DFT results

Calculations on Mg substituting for Ga in LiPtGa2 (Fm-3m) (1 in 16) with MACE-MPA-0 (machine-learned potential) yield a substitution energy E<sub>sub</sub> of -0.5 eV.
With MACE-MPA-0 (machine-learned potential), we obtain for La on the Hf site (La<sub>Hf</sub>) in tetragonal HfO<sub>2</sub> (1-in-8 doping, with +0.5% equibiaxial strain parallel to (001)) a substitution energy E<sub>sub</sub> of 2.9 eV.
Calculations on Si on the Al site (Si<sub>Al</sub>) (next to 12 Al) in Al<sub>2</sub>Zn (P-3m1) (1/16 substitution) with PET-OMat-S (machine-learned potential) yield a substitution energy E<sub>sub</sub> of 0.3 eV.
Calculations on As on the S site (As<sub>S</sub>) (site 1 of 3) in Mo<sub>4</sub>S<sub>3</sub>Te<sub>5</sub> (Pm) (1/6 substitution) with DFT-LDA (remark: doubtful: it includes the strain energy of another functional's geometry) yield a substitution energy E<sub>sub</sub> of 1.9 eV.
Calculations on Hg on the Ga site (Hg<sub>Ga</sub>) in zinc-blende AsGa (1/16 substitution) with PBE+D3 (remark: doubtful: it includes the strain energy of another functional's geometry) yield a substitution energy E<sub>sub</sub> of 1.4 eV.
With r2SCAN+D4, we obtain for Sb on the Si site (Sb<sub>Si</sub>) in cubic perovskite O<sub>3</sub>SiSr (1/8 substitution) (remark: doubtful: it includes the strain energy of another functional's geometry) a substitution energy E<sub>sub</sub> of 5.7 eV.
Calculations on Au substituting for Cd in CdZn2S3 (I-4m2) (1 in 5) with GGA-PBE yield a substitution energy E<sub>sub</sub> of 2.2 eV.
Calculations on Si substituting for Ge in Ge3C5 (P-43m) (1 in 24) with PET-OMAD-S (machine-learned potential) yield a substitution energy E<sub>sub</sub> of -1.3 eV.
With SevenNet-0 (machine-learned potential), we obtain for Sb on the W site (Sb<sub>W</sub>) (site 2 of 4) in SeTe<sub>7</sub>W<sub>4</sub> (P3m1) (1/12 substitution) (remark: doubtful: it includes the strain energy of another functional's geometry) a substitution energy E<sub>sub</sub> of 1.1 eV.
With GGA-PBE, we obtain for Sb on the Ge site (Sb<sub>Ge</sub>) (site 7 of 11) in Ge<sub>11</sub>Si (P1) (1/22 substitution) (remark: doubtful) a substitution energy E<sub>sub</sub> of 0.4 eV.
Calculations on Se on the N site (Se<sub>N</sub>) (site 1 of 4) in α-N<sub>4</sub>Si<sub>3</sub> (1/16 substitution) with AM05 (remark: doubtful: it includes the strain energy of another functional's geometry) yield a substitution energy E<sub>sub</sub> of 6.6 eV.
With r2SCAN+SOC, we obtain for Zn substituting for Al (next to 3 Al, 3 Cu, 3 Ni and 1 Pt) in PtNiCuAl3 (R3m) (1 in 12) (remark: doubtful: it includes the strain energy of another functional's geometry) a substitution energy E<sub>sub</sub> of 0.7 eV.
Calculations on Sn on the Al site (Sn<sub>Al</sub>) in AlAsGa<sub>2</sub>Sb<sub>2</sub> (Imm2) (1/5 substitution) with MS2 (remark: doubtful: it includes the strain energy of another functional's geometry) yield a substitution energy E<sub>sub</sub> of 1.5 eV.
With WC, we obtain for Cl on the O site (Cl<sub>O</sub>) (site 1 of 5) in K<sub>2</sub>NbO<sub>6</sub>Ta (C2) (1/18 substitution) (remark: doubtful: it includes the strain energy of another functional's geometry) a substitution energy E<sub>sub</sub> of 2.5 eV.
With r²SCAN, we obtain for F on the O site (F<sub>O</sub>) (site 5 of 5) in O<sub>6</sub>ReW (Pmma) (1/24 substitution) (remark: doubtful: it includes the strain energy of another functional's geometry) a substitution energy E<sub>sub</sub> of -1.6 eV.
With rev-vdW-DF2, we obtain for Fe substituting for Nb in NbSnS2Se2 (P3m1) (1 in 4) (remark: doubtful) a substitution energy E<sub>sub</sub> of 1.9 eV.
With GGA-PBEsol, we obtain for O on the N site (O<sub>N</sub>) (site 4 of 4) in MoN<sub>2</sub>W (P3m1) (1/16 substitution) (remark: doubtful: it includes the strain energy of another functional's geometry) a substitution energy E<sub>sub</sub> of -0.8 eV.
With GGA-PBEsol, we obtain for Cu on the Hg site (Cu<sub>Hg</sub>) in HgSSeZn (Pmm2) (1/8 substitution) a substitution energy E<sub>sub</sub> of 0.3 eV.
Calculations on Pb substituting for As in NbSiAs (P4/nmm) (1 in 8) with GGA-PBE (remark: doubtful: it includes the strain energy of another functional's geometry) yield a substitution energy E<sub>sub</sub> of 1.9 eV.
Calculations on P on the C site (P<sub>C</sub>) in CLi (Immm) (1/16 substitution) with GGA-PBE (remark: doubtful: it includes the strain energy of another functional's geometry) yield a substitution energy E<sub>sub</sub> of 1.6 eV.
With DFT-LDA, we obtain for Ga on the Fe site (Ga<sub>Fe</sub>) in CoFeSi<sub>4</sub> (R-3m) (1/4 substitution) (remark: doubtful: it includes the strain energy of another functional's geometry) a substitution energy E<sub>sub</sub> of 1.4 eV.
With GGA-PBE, we obtain for Zr on the Ti site (Zr<sub>Ti</sub>) (6-fold site) in BaO<sub>6</sub>SrTi<sub>2</sub> (P4mm) (1/6 substitution) a substitution energy E<sub>sub</sub> of -0.6 eV.
With MACE-MPA-0 (machine-learned potential), we obtain for Zr on the Ge site (Zr<sub>Ge</sub>) in a sheet of GeSe<sub>2</sub> (1/12 substitution) (remark: doubtful) a substitution energy E<sub>sub</sub> of -3.2 eV.
Calculations on Fe on the Co site (Fe<sub>Co</sub>) (site 1 of 2) in Co<sub>2</sub>Si (Pnma) (1/16 substitution) with r²SCAN yield a substitution energy E<sub>sub</sub> of 0.4 eV.
With PET-OMat-S (machine-learned potential), we obtain for Br on the Se site (Br<sub>Se</sub>) (site 1 of 2) in Mo<sub>2</sub>SSe<sub>2</sub>Te (P3m1) (1/8 substitution) (remark: doubtful: it includes the strain energy of another functional's geometry) a substitution energy E<sub>sub</sub> of 0.6 eV.
With SevenNet-l3i5 (machine-learned potential), we obtain for Sb substituting for Te (site 3 of 4) in MoTe2 (P21/m) (1 in 16) (remark: doubtful: it includes the strain energy of another functional's geometry) a substitution energy E<sub>sub</sub> of 0.7 eV.
With PET-OMat-S+D3(BJ) (machine-learned potential), we obtain for Bi on the S site (Bi<sub>S</sub>) in Hf<sub>2</sub>SSe<sub>3</sub> (P3m1) (1/4 substitution) a substitution energy E<sub>sub</sub> of 3.5 eV.
With optB88-vdW, we obtain for I substituting for Se (site 2 of 2) in Pd2Te2SeS (P3m1) (1 in 6) (remark: doubtful: it includes the strain energy of another functional's geometry) a substitution energy E<sub>sub</sub> of 0.1 eV.
With GGA-PBEsol, we obtain for Al on the Zn site (Al<sub>Zn</sub>) (12-fold site) in gamma-Ag<sub>5</sub>Zn<sub>8</sub> (1/16 substitution) a substitution energy E<sub>sub</sub> of -0.2 eV.
With r²SCAN, we obtain for Hf on the Ti site (Hf<sub>Ti</sub>) in CNTaTi (P4/mmm) (1/8 substitution) (remark: doubtful: it includes the strain energy of another functional's geometry) a substitution energy E<sub>sub</sub> of 0.1 eV.
Calculations on Sn on the Ge site (Sn<sub>Ge</sub>) in Ge<sub>2</sub>W (I4/mmm) (1/18 substitution) with optB86b-vdW (remark: doubtful: it includes the strain energy of another functional's geometry) yield a substitution energy E<sub>sub</sub> of 0.8 eV.
Calculations on Cu substituting for Mn (8-fold site) in Fe2CoMn2 (I4mm) (1 in 10) with GGA-PBEsol yield a substitution energy E<sub>sub</sub> of 0.3 eV.